According to rev-vdW-DF2, monoclinic Ge<sub>2</sub>BiSb<sub>3</sub>Te<sub>8</sub> in #6 (-1% (001) biaxial strain) has a computed band gap E<sub>g</sub> of 0.22 eV.
At the DFT (PBEsol) level, RuNi3Ge3Si in Pm (-1.2% biaxial strain in the (001) plane) shows a computed band gap E<sub>g</sub> of 0.00 eV.
At the HSE06@PBE level, Zn4WO7 in F-43m (+1% biaxial strain in the (111) plane) shows a computed band gap E<sub>g</sub> of 4.67 eV.
According to GW (G0W0 from PBE), rhombohedral PbSnI<sub>6</sub> in #146 has a computed band gap E<sub>g</sub> of 1.67 eV.
At the DFT-LDA level, trigonal ordered Sn<sub>0.25</sub>Ge<sub>0.75</sub> in #156 (applied [1-100]–[11-20] shear of +4.5%) shows a computed band gap E<sub>g</sub> of 0.00 eV.
At the HSE06 hybrid DFT level, SnSiC2 in P3m1 (-2.4% biaxial strain in the (0001) plane) shows a computed band gap E<sub>g</sub> of 1.65 eV.
At the HSE06@PBE level, trigonal ordered In<sub>0.25</sub>Ga<sub>0.75</sub>S in #156 (uniaxially strained by -3% along [1-100]) shows a computed band gap E<sub>g</sub> of 2.05 eV.
At the LAK level, Ba3HfTi2O9 in Pmm2 (-0.8% biaxial strain in the (001) plane) shows a computed band gap E<sub>g</sub> of 2.77 eV.
At the HSE03 level, MgZn3SeTe3 in P3m1 (at 3 GPa) shows a computed band gap E<sub>g</sub> of 1.40 eV.
According to HSE06 hybrid DFT, a sheet of ordered Sn<sub>0.375</sub>Ge<sub>0.625</sub>S<sub>0.5</sub>Se<sub>0.5</sub> (biaxially strained in plane by +1%) has a computed band gap E<sub>g</sub> of 1.17 eV.
At the mBJ level, ilmenite MgTiO<sub>3</sub> shows a computed band gap E<sub>g</sub> of 4.56 eV. In experiments on it, the band gap is 3.7 eV (geikielite).
At the HSE06@PBE level, wurtzite ZnO in P63mc (+3.6% shear strain between [0001] and [11-20]) shows a computed band gap E<sub>g</sub> of 2.42 eV. Measurements on unstrained ZnO (P63mc) find a band gap of 3.3 eV (298 K).
According to GW (G0W0 from PBE), tetragonal ordered In<sub>0.25</sub>Ga<sub>0.25</sub>Al<sub>0.5</sub>N in #111 has a computed band gap E<sub>g</sub> of 3.07 eV.
At the PBEsol0 level, SnGeSe2 in Pm (remark: doubtful: the step to a band edge, which was taken from another method's bands, may not hold here) shows a computed band gap E<sub>g</sub> of 0.82 eV.
At the PBE+D3(BJ) level, beta-MgCl<sub>2</sub> shows a computed band gap E<sub>g</sub> of 5.57 eV. Experimentally, MgCl2 (R-3m) has a band gap of 9.2 eV.
At the RPBE level, a sheet of NbSnS4 (-0.75% uniaxial strain in its plane, at right angles to a shortest lattice vector) shows a computed band gap E<sub>g</sub> of 0.00 eV.